Calculations on Ca6CuPdGa6Sn4 [P-62m] with r²SCAN yield a density of 5.294 g/cm³, a mean distance to the nearest neighbour of 2.843 Å, a lattice constant a of 7.249 Å, a lattice constant c of 8.986 Å, a mean distance from Pd to its 9 nearest neighbours of 2.826 Å and a mean distance from Cu to its 9 nearest neighbours of 2.807 Å.
Calculations on ordered Ta0.5Nb0.5Co2 [Cmc21, no. 36] with GGA-PBEsol yield a density of 11.54 g/cm³, a mean distance to the nearest neighbour of 2.472 Å, a mean distance from Ta to its 16 nearest neighbours of 2.784 Å and a mean distance from Nb to its 16 nearest neighbours of 2.785 Å.
With r²SCAN, we obtain for Ca4MgTe4S [Immm, no. 71] a density of 4.078 g/cm³, a mean distance to the nearest neighbour of 2.993 Å, a lattice constant a of 4.292 Å, a lattice constant b of 6.303 Å, a lattice constant c of 21.89 Å and a mean distance from S to its 6 nearest neighbours of 2.959 Å.
Calculations on TiSn2S6 [P-31m, no. 162] with r2SCAN+D3(BJ) yield a density of 4.008 g/cm³, a mean distance to the nearest neighbour of 2.488 Å, a lattice constant a of 6.239 Å, a lattice constant c of 5.869 Å, a mean distance from Sn to its 6 nearest neighbours of 2.555 Å and a mean distance from Ti to its 6 nearest neighbours of 2.468 Å.
Calculations on Sr4Pd8InGa3 [Fmm2] with r²SCAN yield a density of 7.065 g/cm³, a mean distance to the nearest neighbour of 2.721 Å, a lattice constant a of 8.798 Å, a lattice constant b of 13.87 Å, a lattice constant c of 11.76 Å and a mean distance from In to its 6 nearest neighbours of 2.712 Å.
Calculations on Rb3TiCl6 [R-3] with HSE yield a density of 2.613 g/cm³, a mean distance to the nearest neighbour of 2.698 Å, a lattice constant a of 7.947 Å, a lattice constant c of 18.02 Å and a mean distance from Rb to its 6 nearest neighbours of 3.333 Å.
Calculations on Pd3PtIn4 [Im-3m, no. 229] with r²SCAN yield a density of 11.56 g/cm³, a mean distance to the nearest neighbour of 2.832 Å, a lattice constant a of 6.541 Å, a mean distance from Pd to its 8 nearest neighbours of 2.832 Å and a mean distance from Pt to its 8 nearest neighbours of 2.832 Å.
Calculations on La2Zn2CdGa2 [C2/m, no. 12] with r²SCAN yield a density of 6.965 g/cm³, a mean distance to the nearest neighbour of 2.776 Å, a lattice constant a of 10.83 Å, a lattice constant b of 4.547 Å, a lattice constant c of 6.799 Å and a β of the conventional cell of 109.8 °.
Calculations on Y2ScHf3Ir6 [Immm, no. 71] with r²SCAN yield a density of 14.68 g/cm³, a mean distance to the nearest neighbour of 2.814 Å, a lattice constant a of 4.536 Å, a lattice constant b of 6.997 Å, a lattice constant c of 13.63 Å and a mean distance from Sc to its 14 nearest neighbours of 3.011 Å.
Calculations on Nb3V2Tl [Cmmm, no. 65] with r²SCAN yield a density of 9.388 g/cm³, a mean distance to the nearest neighbour of 2.676 Å, a lattice constant a of 4.727 Å, a lattice constant b of 13.17 Å, a lattice constant c of 3.324 Å and a mean distance from V to its 2 nearest neighbours of 2.610 Å.
With r²SCAN, we obtain for Al4NPAs2 [I-42m, no. 121] a density of 3.425 g/cm³, a mean distance to the nearest neighbour of 2.129 Å, a lattice constant a of 5.297 Å, a lattice constant c of 10.46 Å and a mean distance from Al to its nearest neighbour of 1.959 Å.
With r²SCAN, we obtain for SrPtAlGaSi [C2, no. 5] a density of 6.884 g/cm³, a mean distance to the nearest neighbour of 2.621 Å, a mean distance from Al to its 8 nearest neighbours of 2.806 Å and a mean distance from Ga to its 8 nearest neighbours of 2.806 Å.
With r²SCAN, we obtain for Sr2Ni2SbAsN [P1, no. 1] a density of 5.863 g/cm³, a mean distance to the nearest neighbour of 2.233 Å, a mean distance from As to its 3 nearest neighbours of 2.383 Å and a mean distance from Sb to its 3 nearest neighbours of 2.532 Å.
With HSE, we obtain for Ba2SrLu2O5Te [I4/mmm] a density of 6.984 g/cm³, a mean distance to the nearest neighbour of 2.453 Å, a lattice constant a of 6.148 Å, a lattice constant c of 23.14 Å, a mean distance from Sr to its 4 nearest neighbours of 2.568 Å and a mean distance from Ba to its 4 nearest neighbours of 2.903 Å.
With GGA-PBEsol, we obtain for LiSbSe2 [I41/amd, no. 141] a density of 5.315 g/cm³, a mean distance to the nearest neighbour of 2.805 Å, a lattice constant a of 5.610 Å, a lattice constant c of 11.38 Å and a mean distance from Sb to its 6 nearest neighbours of 2.819 Å.
With HSE, we obtain for MgCd3Zn2Te2S4 [Cm, no. 8] a density of 4.657 g/cm³, a mean distance to the nearest neighbour of 2.484 Å, a lattice constant a of 21.92 Å, a lattice constant b of 4.186 Å, a lattice constant c of 6.806 Å and a β of the conventional cell of 90.35 °.
With r2SCAN+D3(BJ), we obtain for SnGeS2SeTe [P1] a density of 5.105 g/cm³, a mean distance to the nearest neighbour of 2.501 Å, a lattice constant a of 7.110 Å, a lattice constant b of 7.211 Å, a lattice constant c of 7.544 Å and a mean distance from Ge to its 6 nearest neighbours of 2.660 Å.
With GGA-PBEsol, we obtain for Sr2NiO4 [I4/mmm, no. 139] a density of 5.630 g/cm³, a mean distance to the nearest neighbour of 2.066 Å and a mean distance from Sr to its 9 nearest neighbours of 2.610 Å.
Calculations on Sc6ZnCd4Si [Amm2] with r²SCAN yield a density of 5.478 g/cm³, a mean distance to the nearest neighbour of 2.930 Å, a lattice constant a of 6.857 Å, a lattice constant b of 4.873 Å, a lattice constant c of 14.75 Å and a mean distance from Zn to its 8 nearest neighbours of 2.995 Å.
Calculations on Pd8Cd3Ga [P1] with r²SCAN yield a density of 10.96 g/cm³, a mean distance to the nearest neighbour of 2.667 Å, a lattice constant a of 4.681 Å, a lattice constant b of 6.688 Å, a lattice constant c of 6.926 Å and a mean distance from Cd to its 12 nearest neighbours of 2.864 Å.
With HSE, we obtain for BaCaSnP2 [Cmc21] a density of 4.188 g/cm³, a mean distance to the nearest neighbour of 2.797 Å, a lattice constant a of 4.000 Å, a lattice constant b of 17.47 Å, a lattice constant c of 8.128 Å and a mean distance from P to its 3 nearest neighbours of 2.759 Å.
Calculations on MoCo4 [C2/m, no. 12] with r²SCAN yield a density of 9.511 g/cm³, a mean distance to the nearest neighbour of 2.469 Å and a mean distance from Co to its 14 nearest neighbours of 2.684 Å.
Calculations on FrAgSnCl5F [P1, no. 1] with HSE yield a density of 3.607 g/cm³, a mean distance to the nearest neighbour of 2.426 Å, a lattice constant a of 6.629 Å, a lattice constant b of 6.784 Å, a lattice constant c of 7.511 Å and a mean distance from F to its nearest neighbour of 1.974 Å.
Calculations on Hf2ZrRu3Co3Al3 [Imm2, no. 44] with r²SCAN yield a density of 9.725 g/cm³, a mean distance to the nearest neighbour of 2.643 Å, a lattice constant a of 4.330 Å, a lattice constant b of 13.00 Å, a lattice constant c of 6.124 Å and a mean distance from Hf to its 8 nearest neighbours of 2.649 Å.